Computed values

Calculations on NiCr2Te4 in Fd-3m with DFT-r2SCAN yield a width of the hyperbolic range of photon energy of 0.00 eV, a chroma C* of 10, a lightness L* of 65, a redness a* of 0.00, a yellowness b* of -10 and a least plasma energy over polarisations of 2.75 eV.
Calculations on hexagonal MgRh$_6$As$_4$ in P-6m2 with DFT-r2SCAN yield a width of the hyperbolic range of photon energy of 0.00 eV, a chroma C* of 3, a lightness L* of 74, a redness a* of 1, a yellowness b* of -2 and a least plasma energy over polarisations of 2.79 eV.
Calculations on orthorhombic ScTi$_2$Sn in Cmcm with DFT-r2SCAN yield a width of the hyperbolic range of photon energy of 0.00 eV, a chroma C* of 2, a lightness L* of 80, a redness a* of 0.00, a yellowness b* of 2 and a least plasma energy over polarisations of 0.98 eV.
Calculations on YMg2Pd5 in I4/mmm with DFT-r2SCAN yield a width of the hyperbolic range of photon energy of 0.00 eV, a chroma C* of 5, a lightness L* of 76, a redness a* of 2, a yellowness b* of -4 and a least plasma energy over polarisations of 4.24 eV.
With DFT-r2SCAN, we obtain for ZrW2 in Fd-3m a width of the hyperbolic range of photon energy of 0.00 eV, a chroma C* of 1, a lightness L* of 81.6, a redness a* of -1, a yellowness b* of 0.0 and a least plasma energy over polarisations of 4.57 eV.
Calculations on AlB2-type YSi$_2$ with DFT-r2SCAN yield a width of the hyperbolic range of photon energy of 0.00 eV, a chroma C* of 4, a lightness L* of 87, a redness a* of 0.00, a yellowness b* of 4 and a least plasma energy over polarisations of 5.28 eV.
Calculations on D03 Fe$_3$Ga in Fm-3m with DFT-r2SCAN yield a width of the hyperbolic range of photon energy of 0.00 eV, a chroma C* of 6, a lightness L* of 80, a redness a* of -1, a yellowness b* of 6 and a least plasma energy over polarisations of 6.48 eV.
Calculations on orthorhombic Sc$_7$Ni$_2$Te$_2$ in Imm2 with DFT-r2SCAN yield a width of the hyperbolic range of photon energy of 0.00 eV, a chroma C* of 1, a lightness L* of 70, a redness a* of 1, a yellowness b* of 0.0 and a least plasma energy over polarisations of 0.76 eV.